r²SCAN+rVV10 on rescaled r²SCAN geometries predicts that F trapped at a vacancy of Ir in IrSi (space group Pnma) (F next to 1 Si and 1 Ir) (remark: not checked against measurements) has a vacancy trapping energy of interstitial fluorine neglecting zero-point energy (positive when trapping is favorable) of 2.45 eV and a F–vacancy binding energy (relative to interstitial F, positive for attraction, with r2SCAN ZPE correction) of 2.45 eV.
RPBE on rescaled r²SCAN geometries predicts that F at a vacancy trap on the C sublattice of TiC (space group Fm-3m) (F coordinated by 6 Ti) (remark: not checked against measurements) has a vacancy trapping energy of interstitial fluorine neglecting zero-point energy (positive when trapping is favorable) of 3.12 eV and a F–vacancy binding energy (relative to interstitial F, positive for attraction, with r2SCAN ZPE correction) of 3.12 eV.
PBEsol on rescaled r²SCAN geometries predicts that F at a vacancy trap on the Ti sublattice of AlTi₂N (space group P6₃/mmc) (fluorine with 1 Al and 2 Ti in its coordination shell) (remark: not checked against measurements) has a vacancy trapping energy of interstitial fluorine neglecting zero-point energy (positive when trapping is favorable) of 0.92 eV and a F–vacancy binding energy (relative to interstitial F, positive for attraction, with r2SCAN ZPE correction) of 0.90 eV.